{"formula": "Fe5VSc3", "sg": "C2/c", "case": "double counting: fixed, bands: pbesol, kelvin: 600", "xc": "PBEsol+DMFT at 600 K with a fixed double counting, paramagnetic", "E_g (DMFT, paramagnetic) [eV]": 0.0, "m*/m_band (DMFT)": 2.10, "Sommerfeld constant per formula unit calculated within DMFT [mJ/(mol K²)]": 91.6, "largest long-time local moment (z component, paramagnetic DMFT) [μ_B]": 1.02, "maximum DMFT instantaneous local moment √⟨m_z²⟩ [μ_B]": 2.06}
{"formula": "CuNa2O2", "sg": "Cmc2_1", "xc": "HSE06 hybrid DFT", "calculated band gap [eV]": 2.46}
{"formula": "HfTi3O5", "sg": "C2/m", "xc": "PET-OMat, harmonic, on a structure that the potential relaxed and DFT didn't", "lowest zone-center optical phonon frequency (MLIP, imaginary shown as negative) [1/cm]": 25, "highest Γ-point phonon frequency without LO-TO splitting (machine-learning potential) [1/cm]": 756, "MLIP-predicted frequency of the softest cell-doubling mode (negative for an unstable mode) [1/cm]": 13, "largest imaginary phonon frequency from a machine-learning potential (given as negative, 0 if none) [1/cm]": 0, "phonon ω_max (MLIP) [1/cm]": 767, "MLIP-predicted mean phonon wavenumber [1/cm]": 339}
{"formula": "rubidium ferrite (RbFeO2)", "sg": "Pna2_1", "xc": "r2SCAN+U", "formation energy [eV/atom]": -1.78}
{"formula": "Fe3Co4", "sg": "C2/m", "case": "(010) surface", "xc": "r2SCAN meta-GGA", "WF [eV]": 4.85}
{"formula": "AgCs5S2(100) surface", "sg": "P2_1/c", "xc": "r2SCAN meta-GGA", "surface formation energy [J m⁻²]": 0.18}
{"formula": "Li2GeIrO6", "sg": "R3", "xc": "HSE06 hybrid DFT", "calculated band gap [eV]": 1.82}
{"formula": "VTaGe2", "sg": "C2/c", "xc": "r2SCAN meta-GGA", "formation energy [eV/atom]": -0.33}
{"formula": "PtCo2Mn", "sg": "Fm-3m", "xc": "r2SCAN meta-GGA", "maximum on-site magnetic moment [μ_B]": 3.65, "saturation magnetization [T]": 1.81, "magnitude of the spin polarization at the Fermi level [%]": 56, "energetic preference for ferromagnetism over the lowest-lying alternative ordering [meV per magnetic atom]": 152}
{"formula": "FeHoC2", "sg": "Amm2", "xc": "r2SCAN meta-GGA", "formation energy [eV/atom]": -0.31}
{"formula": "CuSi2", "sg": "Cmcm", "xc": "r2SCAN meta-GGA", "net magnetic moment μ [μB per atom]": 0.00}
{"formula": "PdYGe", "sg": "Imm2", "xc": "r2SCAN meta-GGA", "shear elastic modulus [GPa]": 46, "Young's modulus [GPa]": 121}
{"formula": "Ba8MgCr2TiRu4O24", "sg": "P4/mmm", "xc": "r2SCAN meta-GGA", "net magnetic moment μ [μB per atom]": 0.15}
{"formula": "Ag3Co3Sb4", "sg": "P3", "xc": "r2SCAN+rVV10", "calculated band gap [eV]": 0.00}
{"formula": "Re2W2ScC4(01-11) surface", "sg": "P3m1", "xc": "r2SCAN meta-GGA", "surface formation energy [J m⁻²]": 2.88}
{"formula": "MnSb2Se5", "sg": "P-1", "xc": "r2SCAN+rVV10", "density ρ [g/cc]": 5.63, "ΔE vs. competing phases [meV/atom]": 25, "cohesive energy [eV/atom]": 3.23, "DOS at E_F [per eV per atom]": 0.10}